Simulation summary

r2SCAN+rVV10 predicts that P42/nmc HfO₂ with 6.25 cation% Si layered plane by plane into adjacent cation planes normal to the polar phase's b-axis (Hf₃₀Si₂O₆₄ supercell, zero stress) has a mean Born effective charge of Si of 3.72 e, a mean Born effective charge of Hf of 5.26 e and a mean Born effective charge of O of -2.58 e.

r2SCAN+rVV10 predicts that monoclinic (P21/c) HfO2 with Si on 12.5% of the cation sites (stress-free, one quasi-random Hf28Si4O64 cell) (remark: the monoclinic phase is strongly distorted) has a mean Born effective charge of Si of 3.96 e, a mean Born effective charge of Hf of 5.11 e and a mean Born effective charge of O of -2.48 e.

r2SCAN+rVV10 predicts that Si:ZrO₂, tetragonal P42/nmc, 3.12% cation-site substitution with 1.56% O-site vacancies that are not charge-compensated (stress-free, Zr₃₁SiO₆₃ SQS supercell, one configuration) has a mean Born effective charge of Si of 3.74 e, a mean Born effective charge of Zr of 5.39 e and a mean Born effective charge of O of -2.71 e.

r2SCAN+rVV10 gives tetragonal (P42/nmc) HfO2 with Si on 18.8% of the cation sites (stress-free, one quasi-random Hf26Si6O64 cell) (remark: the tetragonal cell is distorted, and is tetragonal only on average) a mean Born effective charge of Si of 3.92 e, a mean Born effective charge of Hf of 5.12 e and a mean Born effective charge of O of -2.45 e.

r2SCAN+rVV10 predicts that Si-substituted ZrO₂ (monoclinic, P21/c) with a Si cation fraction of 6.25% (coherent with the (001) plane of the polar phase at +1% biaxial strain, in its own most stable orientation, one SQS supercell (Zr₃₀Si₂O₆₄)) has a mean Born effective charge of Si of 3.89 e, a mean Born effective charge of Zr of 5.28 e and a mean Born effective charge of O of -2.60 e.

r2SCAN+rVV10 predicts that Pca2₁ Hf₀.₅Zr₀.₅O₂ with 6.25% Si on the cation sites ((111) film, equibiaxial strain 0%, one SQS realization, cell contents Hf₁₅Zr₁₅Si₂O₆₄) has a mean Born effective charge of Si of 4.15 e, a mean Born effective charge of Hf of 5.23 e, a mean Born effective charge of Zr of 5.29 e and a mean Born effective charge of O of -2.59 e.